Computed values

bare (0001)-oriented ruthenium surface, surface Ru atom (bonded to 9 Ru, and to Cl of the adsorbate; level with the adsorbate-free surface's top heavy atom; one of 9 alike) beside the adsorbed product of the step MoCl3* → MoCl2* + Cl* (earlier: MoCl5 dissociates at its bond to Cl, then the fragment gives Cl to the face), θ = 0.99 nm⁻² | PBEsol ΔSCF on r²SCAN+rVV10 geometries (remark: its lab check passed, but had no case like this; the product may have lower forms) | Ru 3d5/2 XPS peak position on a Fermi-referenced binding-energy scale calibrated with one measured line: 279.77 eV | Ru 3d5/2 core-level shift with respect to the substrate line: -0.23 eV